- initially bare Cu(111), then modified (added H: 4.6 per nm²), recoil ejection of Cu from the surface, kick along the outward normal to the Cu atom, which has 9 Cu-Cu and 2 Cu-H bonds to the surface and lies 0.91 Å below the highest atom, 0.66 nm² cell at 0 K, one trajectory after a recoil of 5.359 eV: r²SCAN molecular dynamics Cu restoring force (t = 132.06 fs) 0.74 eV/Å, Cu restoring force (t = 184.88 fs) 0.22 eV/Å